## 3C-carborundum [F-43m, cubic]
PBEsol results
calculated E_g (direct): 4.459 eV
experiment: smallest direct gap 6.0 eV (3C, 298 K)